First-principles data

r2SCAN gives the ferroelectric strontium bismuth niobium oxide(110) surface (O-terminated, with Bi, O and NbO beneath) a specific surface energy of 1.0 J/m^2. r2SCAN predicts that Vac_{Sc}^{×} in Sc4MgO (space group C2/c) (Wyckoff site 8f, x = 0.11, y = 0.07, z = 0.94, Sc-rich chemical potential) has a defect formation enthalpy ΔH_f of 1.7 eV. r2SCAN with HSE06 band edges predicts that a Nd-on-Ag substitution in AgGa3As2Se2 (space group P-4m2, No. 115) (in the growth that favours it most) (remark: further charges may be stable) has a midgap formation energy of 1.70 eV. HSE06 predicts that the calcium metastannate(110) surface (space group Imma) (terminated by half a plane of CaO, with O beneath, from the bulk band edges) has an E_vac − E_CBM of 3.5 eV.